Calculated properties

L21 Fe2TiGa by DFT-r2SCAN => mass density 7.19 g cm⁻³, formation energy ΔEcp relative to the most competing phases 106 meV/atom, cohesive energy Ec 4.39 eV/atom, electronic DOS g(EF) 1.40 per eV per atom
CaNi2In2 [C2/m] by DFT-r2SCAN => net magnetic moment μ 0.00 Bohr magnetons per atom
CsBa2Sr4Ca2H5S6 [I4/mmm] by r²SCAN0 => E_f -1.73 eV/atom
Mg2TeS [P-4m2] by a search for surface states (r²SCAN) (remark: may differ on a face or cut of like energy) => calculated total extent of surface states into the band gap 0.00 eV, calculated extent of occupied surface states into the band gap 0.00 eV, calculated extension of empty surface states into the gap from the conduction band edge 0.00 eV
Hf18Si19 [P-4m2] by DFT-r2SCAN => compression modulus 157 GPa
Ti3AgAu2Al3 [Cmcm] by DFT-r2SCAN => mass density 8.15 g cm⁻³, cohesive energy Ec 4.26 eV/atom, electronic DOS g(EF) 0.577 per eV per atom
AgMg2InS4 [Pmn21] by the study of doping limits (r²SCAN, against HSE06's band edges) => p-type doping limit relative to the valence band maximum 1.00 eV, n-type Fermi-level limit below EC 0.60 eV, lower of the n-type and p-type doping limits 0.60 eV
Ti9Ta3Pd16 [P4/mmm] by DFT-r2SCAN => average volume per atom 15.7 Å³ per atom
Mg2CoCuSb2 [P-4m2] by r²SCAN+rVV10 => maximum on-site magnetic moment 0.95 Bohr magnetons, magnetisation μ0M 0.00 T, magnitude of the spin polarisation of the Fermi-level density of states 0.00 %, energetic preference for ferromagnetism over the lowest-lying alternative ordering -17 meV per magnetic atom
BiCuO3 [R3c] by DFT-r2SCAN => mass density 9.09 g cm⁻³, formation energy ΔEcp relative to the most competing phases 64 meV/atom, cohesive energy Ec 3.86 eV/atom
Zn16S17 [C2] by DFT-HSE06 => E_f -0.88 eV/atom
Cs2TlBiTe3 [P213] by r²SCAN+rVV10 => average volume per atom 42.7 Å³ per atom
RbAg2VO4 [I-42m] by r²SCAN+rVV10 => average volume per atom 15.5 Å³ per atom
Ni3Ge2 [P-6m2] by DFT-r2SCAN => formation energy ΔEcp relative to the most competing phases 48 meV/atom, electronic DOS g(EF) 0.43 per eV per atom
Pt2ZnAl [I4/mmm], (112) surface, sites: 1 by RPA, on RPBE's structures => ΔE_H* (RPA) -0.30 eV
Cs6Sb2Se7 [P21] by HSE06+D3 => E_f -1.06 eV/atom
MoZn4In8Sn3Sb16 [P-4m2], (111) surface by r²SCAN+rVV10 => surface energy σ 0.69 J m-2
Ag6Re2O8TeS [P21] by DFT-HSE06 => calculated band gap 2.06 eV
MnTcO5 [I-4] by DFT-r2SCAN => average volume per atom 13.0 Å³ per atom
Al7RuNbSi15O42(O2)3 [P1] by r²SCAN+rVV10 => maximum on-site magnetic moment 1.98 Bohr magnetons, magnetisation μ0M 0.05 T
LiScHf3Te4Se4 [P3m1], Cu_{i} center by r²SCAN+rVV10 (remark: in a cell of 13 atoms, may include the filling of a band) => Cu binding energy (one added atom) -0.78 eV
FeCoBe4 [F-43m] by DFT-r2SCAN => net magnetic moment μ 0.70 Bohr magnetons per atom
Ta8W [I4/mmm] by r²SCAN+rVV10 => net magnetic moment μ 0.00 Bohr magnetons per atom
Ac2SiSe [I41/amd] by DFT-r2SCAN => E_f -1.50 eV/atom